W(110) bonded to polar orthorhombic hafnia-type HfO₂(210) by r2SCAN+rVV10 (remark: this method failed a lab check: a work of adhesion's change between two substrates) => separation work 1.78 J/m2, adhesion energy W_ad (capped at twice the metal's surface energy) 1.78 J/m2, equilibrium contact angle 123 degrees
CaF₂(110) [Fm-3m] with an Y₂MoO₆(100) [C2/c] overlayer by r2SCAN+rVV10 with HSE06 band edges => band offset VBM(film) − VBM(substrate) 3.63 eV, band offset CBM(film) − CBM(substrate) -2.53 eV